Computed values

Calculations on an O atom (bonded to 2 In and 2 Zn at 1.93 to 2.24 Å) in non-crystalline In-Zn oxide of metal composition In:Zn = 1:5 (defect-free quenched configuration #4) with DFT-r2SCAN (remark: such values missed their lab check; a learned potential made the glass; the sign means little, as η is near 1) yield a ¹⁷O quadrupolar coupling constant C_Q of -3.13 MHz and a quadrupole asymmetry parameter η of 0.98.